Calculated properties

When the As<sub>Sn</sub> defect in PtSnSe in P2<sub>1</sub>3, no. 198 (1-in-8 replacement) is calculated with PBE, the lattice parameter a is 6.344 Å, the avg. dopant–NN distance (4 neighbors) is 2.558 Å and the ΔV<sub>atom</sub>/V<sub>atom</sub> is -1.039 %. When BiSbSTe<sub>2</sub> in Pm, no. 6 is calculated with PBEsol (remark: doubtful: the gap is so narrow that the bands may be inverted), the m<sub>h</sub>* (harmonic average over directions) is 0.105 m0. When the (100) facet of ε-Au<sub>3</sub>In (9.4-Å-thick slab) is calculated with PBEsol+D3(BJ), the DOS near E<sub>F</sub> (about ±0.2 eV) is 0.371 states/eV per atom. When the neutral As<sub>Ir</sub> defect in IrNiAs in P4/nmm, no. 129 (24-site supercell, all Δμ = 0 relative to the elemental phases) is calculated with MACE-MPA-0 (machine-learned potential), the defect formation energy is 0.7 eV. When the (100) facet of ordered Sn<sub>0.5</sub>Ge<sub>0.5</sub>O<sub>2</sub> in P-42<sub>1</sub>m, no. 113 (6.9-Å-thick slab) is calculated with PBE, the electron affinity (EA) is 6.0 eV. When the (100) surface of Al2SeS in Pmn21 (5.6 Å film) is calculated with PET-MAD-S 1.6+D3(BJ) (machine-learned potential), the surface energy is 0.8 J/m^2. When the neutral Cd<sub>i</sub> defect in Mg<sub>5</sub>ZnCdSe<sub>7</sub> in Imm2, no. 44 (28-site supercell, all Δμ = 0 relative to the elemental phases) is calculated with PBEsol, the defect formation energy is 2.2 eV. We ran PBEsol on InGa2N3 in Cmc21 and found that its mass density is 6.516 g/cc, its average distance from each atom to its closest neighbor is 1.982 Å, its lattice parameter a is 9.906 Å, its unit-cell edge length b is 5.714 Å, its length of lattice vector c is 5.336 Å and its average nearest-neighbor distance around Ga (CN = 4) is 1.951 Å. When the (11-20) facet of La<sub>2</sub>Au<sub>2</sub>SnAs in P-6m2, no. 187 (9.4-Å-thick slab) is calculated with PBE, the surface energy is 0.7 J/m^2. When In4Se3S in Pmn21 is calculated with PET-MAD-S 1.6+D3(BJ) (machine-learned potential), the E<sub>f</sub> is -0.7 eV per atom. When FeNiB in Fmmm, no. 69 is calculated with PBEsol, the average volume per atom is 9 A^3/atom. We ran HSE06 on Al<sub>3</sub>PAs<sub>2</sub> in Imm2, no. 44 and found that its calculated max. energy gap near E<sub>F</sub> is 2.116 eV and its calculated ε(lowest unoccupied) − ε(highest occupied) is 2.116 eV.